Calculated properties

## ordered Ga$_{0.125}$Al$_{0.875}$N in Cm, $\mathrm{Mn_{Al}}$, ordered compound, not a random alloy, Wyckoff site 4b, 4 × N at d$_{avg}$ = 1.89 Å
hybrid DFT (HSE06) results
remark: this method missed its lab check
highest thermodynamically stable charge state: 2 e
lowest thermodynamically stable charge state: -1 e

## amorphous In-Ga-Zn-O (In:Ga:Zn = 1:4:1), Zn atom (neighbours O at 1.88, 1.89, 2.06 and 2.49 Å; nearest metal Ga at 2.92 Å; 2.95 Å from the defect) at interstitial H (charge +1; as a hydroxyl; nearest metals Ga at 2.3 Å, Ga at 2.6 Å, In at 2.7 Å, Zn at 3.0 Å and Ga at 3.2 Å)
r2SCAN ΔSCF results
remark: not checked against measurements; a learned potential made the glass; without the cell's charged background, about 0.2 eV higher per unit of positive charge
zinc 2p core-level binding energy minus its mean value in the film without defects: 0.96 eV